Computed values

[r2SCAN molecular dynamics] monolayer of MoS2, one impact of a neutral 50 eV Ar atom, incident at 55° from the normal, on a line that passes 1.18 Å from S at the top and 1.53 Å from S at the top, slab at 0 K, depths below the host's highest atom, negative above it (remark: one trajectory, not a mean): E_kin,proj(t = 0.8 fs) = 50.02 eV, E_kin,proj(t = 5 fs) = 50.00 eV, E_kin,proj(t = 9.2 fs) = 49.93 eV, E_kin,proj(t = 13.4 fs) = 49.72 eV, E_kin,proj(t = 17.6 fs) = 48.66 eV, E_kin,proj(t = 21.9 fs) = 44.46 eV
[r2SCAN meta-GGA] a-InGaZnO (In:Ga:Zn = 2:1:2), O atom (bonded to 3 In; 3.00 Å from the defect) at an O vacancy holding one H (charge +1; as H on metal; the missing O was bonded to 2 In and 1 Ga; nearest metals In at 2.0 Å, Ga at 2.0 Å, In at 2.1 Å, Ga at 3.2 Å and Zn at 3.6 Å) (remark: not checked against measurements; a learned potential made the glass; includes a lasting rearrangement of the glass; without the cell's charged background, about 0.2 eV higher per unit of positive charge; with the core hole its sign may differ): initial-state chemical shift of the O 1s binding energy from its mean in the defect-free film = -0.31 eV, O 1s binding energy shift without final-state effects, relative to the same atom in the absence of the defect = 0.02 eV
[r2SCAN ΔSCF on r2SCAN+rVV10 geometries] clean (100) surface of MgO, Cl atom (bonded to Si, and to Mg of the surface; Cl-Si 2.29 Å, Cl-surface Mg 2.49 Å; one of 2 alike) of intact adsorbed SiHCl3, at a coverage of 0.71/nm² (remark: its lab check passed, but had no case like this; a bond of the surface opens): EB(Cl 2p3/2) (adsorbate-free surface E_vac = 0, calibrated to one experimental line) = 203.19 eV
[DD-r2SCAN] silicon, N–Sn defect pair (N_{Si}–Sn_{Si}), μ_tot(q = 0) = 1 μB, μ_tot(q = -1) = 0 μB (remark: such values missed their lab check): optical ionization energy (vertical) for electron detrapping from charge -1 = 0.45 eV, vertical emission energy for radiative hole capture at charge state -1 = 0.70 eV, vertical photoionisation energy for hole release from charge state 0 = 1.11 eV
[r2SCAN molecular dynamics] GaN(0001), with OH on three in four of the top Ga atoms and H2O on the rest, recoil ejection of N from the surface, kick along the outward normal to the N atom, which has 4 N-Ga bonds to the surface and lies 2.95 Å below the highest atom, 1.05 nm² cell at 0 K (remark: not checked against measurements): Eth for recoil ejection = 11.6 eV, minimum recoil energy for ejection over the removal energy at frozen geometry = 1.30
[PBEsol ΔSCF on r2SCAN+rVV10 geometries] clean (0001) face of Al2O3 in the alpha phase, surface Al atom (bonded to 5 O; 1.5 Å below the adsorbate-free surface's top heavy atom) beside intact adsorbed dicobalt hexacarbonyl tert-butylacetylene, at a coverage of 0.73/nm² (remark: its lab check passed, but had no case like this; a bond of the surface opens): Al 2p3/2 CLS relative to the substrate component = 0.09 eV
[transition-state theory with Eckart tunneling on PW6B95-D3(BJ)//ωB97X-D3(BJ)] gas-phase ligand exchange Ir(Me-amd)(CO)2 + Al(CH3)3 → Ir(CH3)(CO)2 + Al(Me-amd)(CH3)2, Me-amd: N,N'-dimethylacetamidinate (remark: not checked against measurements; one step's saddle wasn't found in DFT; overstated, as the saddle lies below the reactants; the pair may be trapped as a complex): log10 of the bimolecular rate constant in cm³/(molecule·s) at 100 °C (high-pressure limit) = -13.5, log10 of the bimolecular rate constant in cm³/(molecule·s) at 200 °C (high-pressure limit) = -14.0, log10 of the bimolecular rate constant in cm³/(molecule·s) at 300 °C (high-pressure limit) = -14.3, log10 of the bimolecular rate constant in cm³/(molecule·s) at 400 °C (high-pressure limit) = -14.5
[r2SCAN on r2SCAN+rVV10 geometries] a-MgSiO3, one H2O molecule, site of lowest insertion energy in one supercell, nearest atom of the unperturbed glass 1.61 Å from its center, tightest contact H–O 1.29 Å (remark: not checked against measurements; a learned potential made the glass; bonds of the glass change; for the intact gas, which may also react with the glass): E(host + dissolved gas) − E(host) − E(free gas) = -1.37 eV
[r2SCAN+rVV10//rev-vdW-DF2] the reaction BOC(CH3)(CHC(CH3)(O))* → acac* + B* on Ir(100), acac: acetylacetonate (remark: the same calculation in rev-vdW-DF2 missed its lab check; the barrier may be too low, as DFT didn't follow the whole path): activation energy from the adsorbed reactant = 1.31 eV
[r2SCAN meta-GGA] ordered Hf0.5Zr0.5O2 (Pc), Sc at the Hf position (Sc_{Hf}), μ_tot(q = +1) = 2 μB, μ_tot(q = 0) = 1 μB (remark: the same atoms are lower as another defect; one charge would lose its carrier to a band; from an extrapolated curve; such values missed their lab check): E_rel (q = +1, from the q = 0 geometry) = 0.66 eV, Huang-Rhys parameter for charge state +1, from the relaxed geometry of charge state 0 = 18
[HSE06-D3(BJ)//r2SCAN+rVV10] otherwise clean GaAs(001)-c(4×4)α, reaction Cl* + H* → HCl(g) (recombinative desorption) at the two atoms of one dimer (Ga-Cl and As-H), the dimer is the middle one of its block, 1.28 nm² cell (remark: not checked against measurements): reaction energy to the separated products = 1.15 eV, ΔEr to the adsorbed product state, prior to desorption = 0.82 eV, desorption energy of the gaseous product = 0.33 eV
[r2SCAN meta-GGA] copper (Fm-3m), ordered Ni-for-Cu substitution (1 per 16 Cu sites), neutral Im-3m Cu15Ni cell, [110] uniaxial tensile loading, all other stresses relaxed to zero: lateral strain normal to both the tensile axis and [001] at 1% elongation = 0.1 %, lateral strain normal to both the tensile axis and [001] at 2.5% elongation = 0.4 %, lateral strain normal to both the tensile axis and [001] at 5% elongation = 0.9 %, lateral strain normal to both the tensile axis and [001] at 6.2% elongation = 1.2 %, lateral strain normal to both the tensile axis and [001] at 7.5% elongation = 1.5 %, lateral strain normal to both the tensile axis and [001] at 8.8% elongation = 1.9 %
[r2SCAN meta-GGA] a-InGaZnO (In:Ga:Zn = 2:1:3), Ga atom (bonded to 4 O; 3.24 Å from the defect) at interstitial H (charge +1; as a hydroxyl; nearest metals Ga at 2.4 Å, Zn at 2.6 Å, Zn at 2.7 Å, In at 2.7 Å and Ga at 3.0 Å) (remark: not checked against measurements; a learned potential made the glass; without the cell's charged background, about 0.2 eV higher per unit of positive charge; with the core hole its sign may differ): initial-state chemical shift of the Ga 1s binding energy from its mean in the defect-free film = -0.37 eV, Ga 1s binding energy shift without final-state effects, relative to the same atom in the absence of the defect = -0.05 eV
[harmonic transition-state theory on rev-vdW-DF2] Cl transfer to the surface (NbCl5* → NbCl4* + Cl*) on the Si-terminated NbSi2(10-12) slab with a preadsorbed H layer of 9.8 atoms nm⁻², supercell area of 1.53 nm² (remark: this method missed its lab check on clean surfaces' barriers; the surface itself rearranges; the layer rearranges into a higher form than its reference, and a lower one may exist; may be too fast, as any rise to the separated fragments isn't counted): log10(k1/s⁻¹), forward step, T = 200 °C = 10.2, log10(k1/s⁻¹), forward step, T = 300 °C = 10.7, log10(k1/s⁻¹), forward step, T = 400 °C = 11.0, common logarithm of the reaction probability per surface collision from the gas phase at 300 °C, layer blocking not included = 0.0
[rev-vdW-DF2] the reaction Si2H6* → SiH3SiH2* + H* on Si-terminated tetragonal MoSi2(112) precovered with 8.1 Cl per nm², 1.24 nm² cell (remark: this method missed its lab check on clean surfaces' barriers; the surface itself rearranges; the layer has a lower arrangement that the search missed; the saddle has no imaginary mode on a rigid slab; the layer rearranges into a higher form than its reference, and a lower one may exist; may include a further rebuilding of the surface): activation energy from the adsorbed reactant = 0.75 eV
[ωB97X-D3(BJ)] gas-phase ligand exchange between WCl5 and Ga(CH3)3 to form W(CH3)Cl4 and Ga(CH3)2Cl: distance between the W and Cl atoms of the reacting bond in the first reactant = 2.30 Å, Mayer bond order of the reacting W-Cl bond in the first reactant = 1.10, Hirshfeld atomic charge on tungsten in reactant 1 = 0.51 e, reacting Ga-C bond distance in reactant 2 = 1.97 Å, Ga-C Mayer BO (reacting bond, reactant 2) = 1.03, Hirshfeld charge on Ga in the second reactant = 0.52 e